r2SCAN meta-GGA gives a neutral vacancy on the sodium sublattice in AlCa₃Na₃Sb₄ [#186] (44-atom cell) (remark: doubtful) a total spin magnetic moment of the cell of 0.500 μB and a largest on-site spin moment of 0.028 μB. HISS predicts that In₃Ni₂(112̄0) [#164] (6.5 Å film) (remark: doubtful: it includes the strain energy of another functional's geometry) has an E_surf of 1.18 J m-2. DFT (PBEsol) gives La2AuSi2 [C2/m] an average DOS within approximately ±0.4 eV of the Fermi level of 0.657 states/eV per atom. HSE06 hybrid DFT gives a selenium substitutional on tellurium (next to 3 Ge and 3 Sc) in a sheet of ScGeTe₃ (1 in 12) a work function of 5.48 eV. HSE06 hybrid DFT gives the (110) surface of MgZnTe2 [I-42d] (20.0 Å film) a calculated direct band gap of 2.849 eV. r2SCAN meta-GGA predicts that a bismuth substitutional on nickel in HNiOF [#160] (1 in 7) has a lattice parameter a of 3.186 angstrom, a lattice constant c of 14.08 angstrom, an average distance from the impurity site to the 6 nearest atoms of 2.320 angstrom and a per-atom volume change ΔV/V0 of 7.477 %. HSE06 hybrid DFT gives CuPtSrAs₂(100) [#129] (8.7 Å film) an average DOS within approximately ±0.2 eV of the Fermi level of 0.280 states/eV per atom. HSE06 hybrid DFT gives a gallium substitutional on germanium in MgLi₂GeS₄ [#82] (1 in 5) a calculated max. energy gap near EF of 3.936 eV and a calculated HOMO-LUMO energy gap ΔEHL of 0.000 eV. r2SCAN meta-GGA predicts that TiZr₃As₄(112̄0) [#156] (3.7 Å film) has an average DOS within approximately ±0.2 eV of the Fermi level of 0.513 states/eV per atom. SCAN+rVV10 predicts that Be₃Ba₃AsP₂H₃ [#146] has an electron effective mass m* of 0.87 m_e. r2SCAN+rVV10 predicts that neutral antisite chlorine on the palladium sublattice in PdK₂F₃Cl [#38] (28-atom cell, from the pure elements) (remark: doubtful: it includes the strain energy of another functional's geometry) has a formation energy of 2.96 eV. r2SCAN+rVV10 gives a neutral Fe vacancy in LaFe3B4O12 [R32] (40-atom cell) (remark: not the ground state) a total spin magnetic moment of the cell of 22 μB and a largest on-site spin moment of 4.125 μB. vdW-DF3-opt2 predicts that Ir₄SiGe [#31] has an average DOS within approximately ±0.4 eV of the Fermi level of 0.527 states/eV per atom. PET-MAD-S 1.6 (machine-learned potential) predicts that BiCaBaBr [#166] has a volume of 39.8 Å³/atom. r2SCAN+SOC predicts that MoTa₂N₃ [#26] has an average DOS within approximately ±0.4 eV of the Fermi level of 0.407 states/eV per atom. HISS gives Ga₄CuPt₃Ca₂ [#115] an average DOS within approximately ±0.4 eV of the Fermi level of 0.347 states/eV per atom.